{"compound": "bare (0001)-oriented ruthenium surface", "system": "C atom (bonded to 2 H, N and C) of intact adsorbed BuNH2, at a coverage of 0.99/nm²", "method": "PBEsol ΔSCF on r2SCAN+rVV10 geometries", "remark": "its lab check passed, but had no case like this", "C 1s binding energy (referenced to the Fermi level, calibrated to one measured line) [eV]": 285.81}
{"compound": "W", "space_group": "Im-3m", "system": "In solute substituting for W at the screw dislocation with Burgers vector 1/2⟨111⟩, 1/2⟨111⟩ dislocation, line along ⟨111⟩, one defect every 8.2 Å along the dislocation", "method": "DFT (PBEsol)", "remark": "the same calculation in r2SCAN missed its lab check", "binding energy to the dislocation (positive = attractive) [eV]": 0.75}
{"compound": "hydrogen-covered 2×1 silicon (001) surface", "system": "band of the Si-H stretch of SiH bonded to three Si (one mode per cell) at the reacting site after the step BH3(g) + H* → BH2* + H2(g) (at a surface Ge atom next to Si), slab model with a cell area of 2.4 nm²", "method": "r2SCAN+rVV10", "remark": "not checked against measurements; this method's intensities are noisy on Si and Ge, and weak ones by twofold or more; the product may have lower forms", "infrared band strength per cell for out-of-plane polarisation [km/mol]": 11}
{"compound": "NiAl", "space_group": "Pm-3m", "system": "free-standing 1.27 nm diameter [111] nanowire, 54 atoms per repeat, as Al27Ni27", "method": "RPBE on rescaled r2SCAN geometries", "remark": "this method missed its lab check on elements' work functions", "work function Φ [eV]": 4.55}
{"compound": "reaction intermediate for cleavage of the Si–O bond in Si(OH)₃-OSiF₃ (SiO₂ cluster model) by HF in aqueous solution", "system": "3 further explicit waters, etchant at 1 mol/L, associative path; at this point: adduct", "method": "ωB97M-V/SMD//B3LYP-D4", "WBI of the Si–O bond to the leaving group": 0.49, "central Si atomic charge (IAO) [e]": 1.92, "net atomic charge of the leaving O from IAO population analysis [e]": -1.04, "Wiberg bond index of the newly formed Si–F bond": 0.49}
{"compound": "amorphous In-Ga-Zn oxide (In:Ga:Zn = 1:4:1)", "system": "O atom (bonded to 3 Ga; to 1 In and 3 Ga without the defect; 2.81 Å from the defect) at an O vacancy holding one H (charge -1; as H on metal; the missing O was bonded to 1 In and 2 Ga; nearest metals Ga at 1.7 Å, In at 1.8 Å, Ga at 2.3 Å, Ga at 3.2 Å and Ga at 3.3 Å)", "method": "LAK on r2SCAN geometries", "remark": "such values missed their lab check; a learned potential made the glass; metals trap two of the electrons, and in HSE06 such forms are almost never as stable as charge +1; the sign means little, as η is near 1", "¹⁷O quadrupolar coupling constant C_Q [MHz]": -2.83}
{"compound": "hydroxylated α-Al2O3(0001), with 15.3 bridging OH per nm²", "system": "C atom (in a molecule with no bond to the surface; bonded to 3 H and C) of intact adsorbed EtOH, coverage 0.73 per nm²", "method": "r2SCAN ΔSCF on r2SCAN+rVV10 geometries", "remark": "not checked against measurements", "core-level C 1s binding-energy shift (relative to C bonded to 3 H and C in gaseous EtOH) [eV]": -0.98, "initial-state part of the C 1s shift (relative to C bonded to 3 H and C in gaseous EtOH) [eV]": -0.01, "final-state (screening) part of the C 1s shift (relative to C bonded to 3 H and C in gaseous EtOH) [eV]": -0.97}
{"compound": "clean RuAl(110)", "system": "surface Ru atom (bonded to 6 Al and 4 Ru, and to N of the adsorbate; 0.1 Å above the adsorbate-free surface's top heavy atom) beside intact adsorbed pyridine, at a coverage of 1.00/nm²", "method": "PBEsol ΔSCF on r2SCAN+rVV10 geometries", "remark": "its lab check passed, but had no case like this", "ΔE_B(Ru 3d5/2) relative to the substrate line [eV]": 0.22}
{"compound": "methyl-terminated OSG (SiCOH) with Me/Si = 1.0 (Si₂₂C₂₂O₃₃H₆₆ cell)", "system": "one HF molecule, at one cell's lowest site, centred 2.32 Å from the nearest atom of the undisturbed glass, closest contacts H to O 1.62 Å and F to H 2.41 Å, at rest", "method": "r2SCAN+rVV10", "remark": "the glass is a bond-switching model", "net molecular charge (Bader) [e]": -0.05, "bond length of the molecule [Å]": 0.960, "maximum atomic displacement of the glass [Å]": 0.26, "glass-network distortion energy ΔE_dist [eV]": 0.06}
{"compound": "clean (11-20) surface of AlN", "system": "neutral Ga atom on Al's site, computational cell spanning 1.07 nm^2", "method": "r2SCAN+rVV10", "remark": "charges from the smooth valence density", "Bader charge of the Ga atom (in the top atomic layer) [e]": 1.51, "Bader charge of the Ga atom (in the second atomic layer) [e]": 1.60, "Bader charge of the Ga atom (in the third atomic layer) [e]": 1.59, "Bader charge of the Ga atom (in the fourth atomic layer) [e]": 1.60, "Bader charge of the Ga atom (in the fifth atomic layer) [e]": 1.60}
{"compound": "an O vacancy near the interface of amorphous HfO2 on monolayer WSe2", "system": "4.2 Å into the amorphous HfO2 from interface 2, at a site bonded to 3 Hf, Fermi level at the VBM of monolayer WSe2, against O2 molecules", "method": "HSE06+D3(BJ)", "remark": "one site in one model; not converged with the cell's size; not checked against measurements", "defect formation energy E_f for q = 0 [eV]": 6.42}
{"compound": "CdTe", "space_group": "F-43m", "system": "in shear on (111) along [11-2], other stresses relaxed", "method": "DFT (PBEsol)", "shear stress (true) at 1.4% applied shear strain [GPa]": 0.14, "shear stress (true) at 3.5% applied shear strain [GPa]": 0.35, "shear stress (true) at 7% applied shear strain [GPa]": 0.66, "shear stress (true) at 10.5% applied shear strain [GPa]": 0.92, "shear stress (true) at 14% applied shear strain [GPa]": 1.13, "shear stress (true) at 17.5% applied shear strain [GPa]": 1.31}
{"compound": "the gas-phase dissociation TaOCl3⁻ → TaCl3⁻ + O", "method": "ωB97M-V//ωB97X-D3(BJ)", "remark": "not checked against measurements; a ground state's spin is unsure", "D(0 K) [eV]": 8.32}
{"compound": "vacuum-separated ZrO₂ (001) slab containing 6 cation planes and constructed from the non-centrosymmetric orthorhombic structure (space group Pca2_1)", "system": "2 adsorbed H₂O per face in a 27 Å² cell, negative face given 1 H⁺ taken from the positive face, polar direction c", "method": "r2SCAN+rVV10", "remark": "the same calculation in HSE06 missed its lab check; sensitive to the arrangement of H; the k-mesh can miss a band edge", "ionisation energy I from bulk E_v at the surface with positive bound charge [eV]": 6.04, "IE from the bulk valence band edge (P⁻ face) [eV]": 5.52}
{"compound": "amorphous Ga-Zn oxide (Ga:Zn = 5:1)", "system": "Zn atom (bonded to 4 O; 3.64 Å from the defect) at an O vacancy holding one H (charge -1; as H on metal; the missing O was bonded to 3 Ga; nearest metals Ga at 1.3 Å, Ga at 2.0 Å, Ga at 2.4 Å, Ga at 3.0 Å and Ga at 3.5 Å)", "method": "LAK on r2SCAN geometries", "remark": "such values missed their lab check; a learned potential made the glass; metals trap two of the electrons, and in HSE06 such forms are almost never as stable as charge +1", "C_Q(⁶⁷Zn) [MHz]": 38.7}
{"compound": "CH₂CCHCH on Rh(111)", "method": "RPBE//rev-vdW-DF2", "remark": "the same calculation in rev-vdW-DF2 missed its lab check", "E_f (vs. CH₄(g), H₂(g)) [eV]": 4.97}